Computed values

| formula | case | theory | length of its Cl-Ge bond to the surface (before the kick) [Å] | Bader charge of the kicked Cl (before the kick) [e] |
|---|---|---|---|---|
| Cl-modified Ge(100) (3.1 Cl atoms/nm² added to the clean p(2×2) buckled-dimer surface) | recoil ejection of Cl from the surface, primary knock-on atom Cl in the topmost position, 1 Cl–Ge bond to the slab, directed along the normal toward vacuum, 1.28 nm² cell, 0 K | DFT-r2SCAN | 2.17 | -0.52 |